Task: estimate the DFT (PBE) result for InBAsSb in P3m1.
Answer: density 5.643 g/cm^3, ⟨dNN⟩ 2.305 Å, unit-cell parameter a 4.003 Å, c-axis length 6.834 Å and mean distance between the boron site and the 4 closest atoms 2.343 Å

Q: What does optB88-vdW give for VW3 in Cmmm?
A: The enthalpy of formation is -0.06 eV atom⁻¹.

Task: estimate the WC result for FeCoPtMn in Pmmm (remark: not the ground state).
Answer: net magnetic moment μ 1.02 μB/atom

Task: estimate the BLYP+D3 result for Mg2Cd2Zn3O7 in R3m (+1.2% biaxial strain in the (0001) plane).
Answer: average volume per atom 14.0 A^3/atom

Q: What does TPSS give for Nb6PbGe in P-6m2 (remark: doubtful: it includes the strain energy of another functional's geometry)?
A: The enthalpy of formation is 0.02 eV atom⁻¹.

Q: What does DFT (PBEsol) give for TiSiO4 in P2 (-1.5% isotropic strain within the (100) plane)?
A: The average volume per atom is 15.4 A^3/atom.

Q: What does DFT-LDA give for Ba2BiTaO6 in P4/mmm (16 GPa)?
A: The near-Fermi-level density of states (DOS, window half-width ≈ 0.2 eV) is 0.122 states/eV per atom.

Q: What does MACE-MPA-0 (machine-learned potential) give for Ag3Cu3Sn2 in Pmm2 (-1% isotropic strain within the (001) plane)?
A: The strain energy is 0.900 meV/atom and the mean in-plane normal stress in the tension-positive convention is -0.835 GPa.

Q: What does DFT (PBE) give for half-Heusler ScAuSn in F-43m?
A: The enthalpy of formation is -0.77 eV atom⁻¹.

Task: estimate the PET-OMat-S+D3(BJ) (machine-learned potential) result for Sc3InGa2N6 in P3m1.
Answer: enthalpy of formation -1.07 eV atom⁻¹

Q: What does HSE06@PBE give for MgHgSe2 in R3m (+0.8% biaxial strain in the (0001) plane)?
A: The calculated energy gap is 0.93 eV.

Q: What does rigid-ion Morse (force field) give for ordered Sn0.75Ge0.25O2 in C2/m (+3% biaxial (001) strain at constant perpendicular cell length)?
A: The strain energy is 31.28 meV/atom and the mean in-plane normal stress in the tension-positive convention is 13.83 GPa.